First-principles data

Q: What does optB88-vdW//r²SCAN+rVV10 give for the reaction Hf(MeCp)2Me(OMe) → C14H19HfO* + H* (by C-H scission; Hf(MeCp)2Me(OMe) = methoxo(methyl)bis(methylcyclopentadienyl)hafnium) at a full inhibitor layer of (dimethylamino)trimethylsilane (bound by SiMe3(NMe2) → SiC5H14N* + ½ H2; 1.9 per nm²) on Ru(0001) (clean surface) (supercell area of 1.57 nm²) (remark: not checked against measurements; an unconfirmed saddle; the inhibitors move aside, over an unknown barrier)?
A: The transition-state energy referenced to the reactants at infinite separation is 0.24 eV, the reaction barrier from the adsorbed state is 1.09 eV and the increase in TS energy caused by the inhibitor, relative to the uninhibited surface, each at its best site is 1.81 eV.

Q: What does rev-vdW-DF2//r²SCAN+rVV10 give for the reaction RuO4 → RuO3* + O* at a full inhibitor layer of thiophene (bound by thiophene → C4H3S* + ½ H2; 3.9 per nm²), less one molecule per cell, on bare TiN(100) (1.78 nm² cell) (remark: not checked against measurements; an unconfirmed saddle; its electronic state is in doubt; other bonds change too)?
A: The transition-state energy referenced to the reactants at infinite separation is -5.01 eV and the increase in TS energy caused by the inhibitor, relative to the uninhibited surface, each at its best site is 0.61 eV.

Q: What does r²SCAN on r²SCAN+rVV10 geometries give for the reaction B-O + HF → B-F + H-O of one molecule with one B-O bond in borosilicate glass with four B to 15 Si (modelled as Si30B8O72) (at one 1.37 Å bond picked for a low transition state, with the attacked B bonded to 3 O, and the leaving O to 1 B and 1 Si at an angle of 125° to the bond) (remark: barely checked against measurements; the glass is a bond-switching model; probably about 0.2 eV too low, to judge by coupled cluster on molecules; the attacked bond doesn't fully break)?
A: The energy of the activated complex relative to the free gas and the bare glass is 0.53 eV and the transition-state energy above the molecule's lowest state beside the bond is 0.88 eV.

Q: What does rev-vdW-DF2//r²SCAN+rVV10 give for the reaction [C2H5O]* + Hf(NEtMe)4 → NEtMe* + [C2H5O]Hf(NEtMe)3 (Hf(NEtMe)4 = tetrakis(ethylmethylamido)hafnium) at a full inhibitor layer of ethanol (bound by EtOH → C2H5O* + ½ H2; 4.7 per nm²), less one molecule per cell, on bare Cu(111) (1.48 nm² cell) (remark: not checked against measurements)?
A: The transition-state energy referenced to the reactants at infinite separation is 0.47 eV, the reaction barrier from the adsorbed state is 1.28 eV, the reaction energy before product desorption, relative to the separated reactants is -0.74 eV and the energy of the separated products relative to the separated reactants is -0.12 eV.

Q: What does rev-vdW-DF2//r²SCAN+rVV10 give for the reaction Mo(CO)6 → Mo(CO)5* + CO* at a full inhibitor layer of benzenethiol (bound by PhSH → C6H5* + S* + ½ H2; 2.0 per nm²) on W(110) (clean surface) (supercell area of 1.48 nm²) (remark: not checked against measurements)?
A: The transition-state energy referenced to the reactants at infinite separation is 0.71 eV, the reaction barrier from the adsorbed state is 1.15 eV, the increase in TS energy caused by the inhibitor, relative to the uninhibited surface, each at its best site is 5.55 eV and the reaction energy before product desorption, relative to the separated reactants is -1.21 eV.

Q: What does r²SCAN on r²SCAN+rVV10 geometries give for the reaction Si-N + HCl → Si-Cl + H-N of one molecule with one Si-N bond in Si$_{36}$N$_{22}$C$_{28}$H$_{54}$ model of a-SiCN:H at 39 at% H (for one typical Si–N bond of length 1.77 Å, Si bound to 3 N and 1 C, departing N bound to 3 Si, Si–N–Si angles of 118° and 122° to this bond) (remark: barely checked against measurements; the glass is a bond-switching model; probably about 0.2 eV too low, to judge by coupled cluster on molecules; the highest of 2 saddles)?
A: The energy of the activated complex relative to the free gas and the bare glass is 0.58 eV.

Task: estimate the ωB97M-V//r²SCAN+rVV10 result for the reaction Ru(tmm)(CO)3 → Ru(tmm)(CO)2* + CO (Ru(tmm)(CO)3 = tricarbonyl(trimethylenemethane)ruthenium) at a full inhibitor layer of acetic acid (bound by AcOH + OH* → C2H3O2* + H2O; 4.1 per nm²), less one molecule per cell, on amorphous TiO$_{2}$ surface bearing 4.1 OH groups per nm² (supercell area of 1.46 nm²) (remark: not checked against measurements; from a constrained structure, not a true saddle; its electronic state is in doubt; one patch of a glass that a learned potential made).
Answer: transition-state energy referenced to the reactants at infinite separation 0.98 eV and reaction barrier from the adsorbed state 1.81 eV

Q: What does optB88-vdW//r²SCAN+rVV10 give for the reaction O-[C3H9Si]* + MoOCl4 → O-MoOCl3* + [C3H9Si]Cl at a full inhibitor layer of (dimethylamino)trimethylsilane (bound by SiMe3(NMe2) + H* → SiC3H9* + C2H7N; 2.8 per nm²), less one molecule per cell, on amorphous SiO$_{2}$ surface bearing 4.1 OH groups per nm² (supercell area of 1.45 nm²) (remark: not checked against measurements; from a constrained structure, not a true saddle; one patch of a glass that a learned potential made; the slab has a lower form)?
A: The transition-state energy referenced to the reactants at infinite separation is 1.19 eV and the reaction barrier from the adsorbed state is 2.00 eV.

Task: estimate the HSE06-D3(BJ)//r²SCAN+rVV10 result for the reaction [C2H5S]* + MoCl5 → Cl* + [C2H5S]MoCl4 at a full inhibitor layer of ethanethiol (bound by EtSH + OH* → C2H5S* + H2O; 4.5 per nm²) on amorphous Al2O3 with 7.2 OH per nm² (1.11 nm² cell) (remark: not checked against measurements; from a constrained structure, not a true saddle; one patch of a glass that a learned potential made; the slab has a lower form).
Answer: transition-state energy referenced to the reactants at infinite separation -0.96 eV and reaction barrier from the adsorbed state 0.35 eV

Q: What does rev-vdW-DF2 on r²SCAN+rVV10 geometries give for the reaction Si-N + H2 → Si-H + H-N of one molecule with one Si-N bond in SiBCN (amorphous, 8 at% H, model formula Si$_{28}$B$_{24}$N$_{54}$C$_{8}$H$_{10}$) (for one 1.97 Å bond chosen for a low-energy transition state, attacked Si bonded to 4 N, leaving N bonded to 1 B and 3 Si at 82°, 106° and 126° to that bond) (remark: barely checked against measurements; the glass is a bond-switching model; this glass's gap and easiest reactions may be those of defects; probably about 0.2 eV too low, to judge by coupled cluster on molecules)?
A: The energy of the activated complex relative to the free gas and the bare glass is 0.96 eV and the transition-state energy above the molecule's lowest state beside the bond is 1.10 eV.

Q: What does rev-vdW-DF2//r²SCAN+rVV10 give for the reaction O-[C3H9Si]* + Hf(NMe2)4 → O-Hf(NMe2)3* + [C3H9Si]NMe2 (Hf(NMe2)4 = tetrakis(dimethylamido)hafnium) at a full inhibitor layer of (dimethylamino)trimethylsilane (bound by SiMe3(NMe2) + H* → SiC3H9* + C2H7N; 2.7 per nm²), less one molecule per cell, on amorphous WO$_{3}$, OH coverage 4.1 nm⁻² (native WOx model) (supercell area of 1.46 nm²) (remark: not checked against measurements; from a constrained structure, not a true saddle; one patch of a glass that a learned potential made; the constraint may raise the top)?
A: The transition-state energy referenced to the reactants at infinite separation is 1.76 eV and the reaction barrier from the adsorbed state is 2.41 eV.

Q: What does r²SCAN+rVV10 give for the reaction [C2F3O2]* + HfCl4 → Cl* + [C2F3O2]HfCl3 at a full inhibitor layer of CF3COOH (bound by CF3COOH + NH2* → C2O2F3* + NH3; 3.4 per nm²) on amorphous Si$_{3}$N$_{4}$, surface groups: 4.3 NH$_{2}$/nm² + 4.3 NH/nm² (supercell area of 1.16 nm²) (remark: not checked against measurements; its edge-sharing tetrahedra may be unusually reactive; one patch of a glass that a learned potential made; the slab has a lower form)?
A: The transition-state energy referenced to the reactants at infinite separation is 0.95 eV, the reaction barrier from the adsorbed state is 2.04 eV, the reaction energy before product desorption, relative to the separated reactants is -0.11 eV and the energy of the separated products relative to the separated reactants is 0.39 eV.